Calculated properties

Formula; System; Functional; Remark; Initial-state contribution to the substrate-referenced oxygen 1s binding-energy shift [eV]
CH3-terminated amorphous SiO2 (4.1 Si-CH3 nm⁻²); "O atom (in O4Ru; bonded to Ru, and to C of the surface) of reacted RuO4 (turned into CH3O4Ru (with CH3 from the slab, on Si)), coverage 0.69 per nm²"; r2SCAN ΔSCF on r2SCAN+rVV10 geometries; "its lab check passed, but had no case like this; one small patch, and a learned potential made the glass; other products may be lower"; 1.11